Computed values

derived from the RPA on formation and cohesion (on r2SCAN's orbitals) gives cubic H8 Hf1 Sc3 [Pm-3m] an E_form(RPA) normalised by the number of H atoms of -0.96 eV.

derived from the RPA on formation and cohesion (on r2SCAN's orbitals) gives orthorhombic H15 Hf2 Sc6 [Imm2] an E_form(RPA) normalised by the number of H atoms of -0.95 eV.